Simulation summary

gas-phase dissociative electron attachment e⁻ + TiCl3(OEt) → TiCl2(OEt)⁻ + Cl | r2SCAN-D4//ωB97X-D3(BJ) (remark: not checked against measurements) | thermochemical threshold energy at 0 K: 3.17 eV